Calculated properties

Within r2SCAN, a Ga atom (bonded to 4 O; 3.10 Å from the defect) at an O vacancy holding one H (charge +1; as H on metal; the missing O was bonded to 1 In, 1 Ga and 2 Zn; nearest metals Zn at 1.8 Å, In at 2.2 Å, Zn at 2.3 Å, Zn at 3.0 Å and Ga at 3.1 Å) in amorphous InGaZnO4 (cooled at 3 K/ps) (remark: not checked against measurements; a learned potential made the glass; without the cell's charged background, about 0.2 eV higher per unit of positive charge; with the core hole its sign may differ) is found to have a Ga 1s BE shift (initial state only) vs. mean Ga BE of the defect-free film of -0.05 eV and a Ga 1s BE shift (initial state only, same atom, defective minus pristine) of -0.21 eV.
An N atom (in C6H16HfN2; bonded to 2 C and Hf) of reacted Hf(NEtMe)4 (split into C6H16HfN2 (on O and Si) and 2 × C3H8N (on Si)) on dried amorphous SiO2, with strained, exposed Si and 1.4 free OH per nm² (coverage 0.69 per nm²) was studied in HSE06 ΔSCF on r2SCAN+rVV10 geometries (remark: its lab check passed, but had no case like this; one small patch, and a learned potential made the glass; the surface is metastable, as it has a lower form; other products may be lower), where its N 1s binding energy (referenced to the vacuum level of the adsorbate-free surface, calibrated to one measured line) equals 403.28 eV.
The band of the Si-H stretch of SiH3 bonded to C (the higher in wavenumber of 2 such; one mode per cell) at the reacting site after the step SiH4(g) → SiH3* + H* (at the two atoms of one dimer (bare Si and bare C)) on Si(001)-2×1 surface without adsorbates (2.4 nm² per periodic cell) was studied in rev-vdW-DF2 (remark: the product may have lower forms), where its average interatomic distance in the bonds that stretch equals 1.496 angstrom.